- tetragonal MoAgPt (I4mm): OFR2 formation energy per atom 0.0 eV per atom